r²SCANh predicts that VCu3Se2S2 (space group No. 35) has an enthalpy of formation of -0.7 eV per atom.

r²SCANh gives InPaO4 (space group P2/c) an enthalpy of formation of -3.0 eV per atom.

r²SCAN predicts that In3Ga8CmF36 (space group P321) has a density of 4.94 g/cc, an E_compound − E_competing phases of 37 meV/atom and an atomization energy per atom of 4.32 eV per atom.

r²SCAN gives CoFeTi2 (space group No. 225) a shear modulus of 89 GPa and a modulus of elasticity of 222 GPa.